Simulation summary

* α-Al₂O₃, Mg_Al–Y_Al, charge 0, spin 1/2, about C1 symmetry, nucleus: O with 4 Al at 1.86 to 1.99 Å, 2.55 Å from the atom with the most spin: DD-PBE0 on HSE06 geometries isotropic ¹⁷O HFCC -7.07 MHz, axial component of the ¹⁷O hyperfine tensor, (A∥ − A_iso)/2 -7.57 MHz, ¹⁷O quadrupole coupling constant 1.98 MHz, net spin within the atom's Voronoi cell 0.040 electrons
* AlI₃* → AlI₂* + I* on Rh-precovered Al/Rh-terminated RhAl(110) (15.8 Rh/nm²), periodic surface cell of 1.01 square nanometres: rev-vdW-DF2 (remark: this method missed its lab check on clean surfaces' barriers; the surface itself rearranges; a bond is so stretched that an adsorbate may be little more than its pieces; an adsorbed state may be short-lived; it may split as it lands; a ligand has nearly left the adsorbed molecule) activation barrier relative to the adsorbed reactant 0.29 eV
* amorphous In-Zn-O with In:Zn = 5:1, O atom (bonded to 3 In; 3.28 Å from the defect) at an O vacancy (charge +2; the missing O was bonded to 3 In; nearest metals In at 2.1 Å, In at 2.1 Å, In at 2.7 Å, Zn at 3.0 Å and In at 3.8 Å): r2SCAN meta-GGA (remark: such values missed their lab check; a learned potential made the glass) electric quadrupole coupling constant C_Q of the O-17 nucleus -4.07 MHz, asymmetry parameter η of the electric field gradient tensor 0.74
* O vacancy with 2 added F atoms near the amorphous HfO₂/amorphous InGaZnO₄ interface, depth in a-HfO₂ = 5.7 Å, relative to interface 1: HISS (remark: one site in one model; a lower structure may be missing; not checked against measurements) passivation energy gain relative to 2 free F atoms (positive = bound), for a midgap Fermi level in a-InGaZnO₄ 5.97 eV, −ΔE for the capture of 2 free F atoms, EF at the CBM of a-InGaZnO₄ 9.52 eV
* initially clean Au(100) after adsorption of 11.9 Cl atoms per nm², removal of one surface atom as AuCl(g), in-plane supercell area: 1.34 nm2: rev-vdW-DF2//r²SCAN+rVV10 (remark: not checked against measurements; a rebuilt layer, which a real surface needn't reach; an upper bound) removal energy at the easiest site found, with any ligands taken from the surface 2.26 eV
* Mg diffusing along the Cu(111)/TiN(111) CSL interface (Ti termination), 4:3 coincidence cell, rotation angle 30°, TiN strained by -2.4% and -2.4%: RPBE (remark: the same calculation in r2SCAN missed its lab check; an idealized interface) E_segr vs the solute in its ground-state site in bulk Cu (<0 = bound) -0.06 eV
* attack by two HF(aq) on the SiN_x model cluster Si(NH₂)F₂-N(SiH₃)₂ with rupture of the Si–N bond, 3 additional explicit water molecules, 1 M preassociated etchant, associative pathway: ωB97M-V/SMD//B3LYP-D4 (remark: this method missed its lab check; rough, as its top isn't a saddle; ωB97M-V's Si-N barriers are far below those from measured etch rates) in vacuo electronic energy contribution to the free energy of activation at 25 °C 0.4 kJ/mol, implicit-solvent correction to the activation free energy at 25 °C -21.2 kJ/mol, contribution of the zero-point energy change to the free energy of activation at 25 °C 7.1 kJ/mol, thermal enthalpy component of the free energy barrier at 25 °C 1.0 kJ/mol, activation entropy term −TΔS‡ at 25 °C 52.1 kJ/mol
* CH₃CH₂O adsorbed on a (110) molybdenum surface already carrying 2.3 ethylcyclopentadienyl ligands per square nanometer, periodic surface cell of 1.75 square nanometres: rev-vdW-DF2 (remark: this method missed its lab check on clean surfaces) formation energy relative to CH₄(g), H₂O(g) and H₂(g) 0.15 eV
* amorphous Ga-Zn-O with Ga:Zn = 1:1, Ga atom (bonded to 4 O at 1.84 to 1.86 Å), defect-free quenched configuration #6: LAK on r²SCAN geometries (remark: such values missed their lab check; a learned potential made the glass) ⁷¹Ga NMR quadrupolar coupling parameter C_Q 13.0 MHz
* Sn-decorated Σ7(321)/[1̄11] STGB in fcc-Rh, sitting substitutionally on Rh positions, solute excess counted as 1.23 solute atoms per nm²: r²SCAN + Landauer transport (remark: this method missed its lab check on pure metals' clean boundaries; may not be converged) increase in resistance-area product over the clean boundary 0.027 fΩ m², specific resistance 0.531 fΩ m², R̄ 55.1 %, Landauer conductance divided by cross-sectional area 1.038 ×10¹⁵ S/m²
* 4H-SiC, Ga_Si–Hᵢ, Si(k) site, total magnetization 1 μ_B (q = -1) and 0 μ_B (q = -2): HSE06 hybrid DFT (remark: one charge is never the lowest (negative U); the pair isn't bound at some charges; such values missed their lab check) Franck–Condon shift dFC in charge state -1, from the geometry of charge state -2 0.67 eV, Huang–Rhys factor in charge state -1, starting from the geometry of charge state -2 9.9, energy of the effective phonon mode at charge -1, 1D configuration coordinate for the -1/-2 transition 64 meV, Franck–Condon shift dFC in charge state -2, from the geometry of charge state -1 0.79 eV, Huang–Rhys factor in charge state -2, starting from the geometry of charge state -1 10, energy of the effective phonon mode at charge -2, 1D configuration coordinate for the -1/-2 transition 74 meV
* (101) surface of α-cristobalite SiO₂ with 4.9 Q³ silanols per nm², reaction O-WF5* + HCOOH → O-WF4(O2CH)* + HF (co-reactant's ligand exchange; following O-H* + WF6 → O-WF5* + HF; the grafted W is bonded to one O of the surface), computational cell spanning 1.63 nm^2: HSE06-D3(BJ)//r²SCAN+rVV10 vacuum-aligned lowest empty level of the slab after reaction and purge of any gaseous product -4.89 eV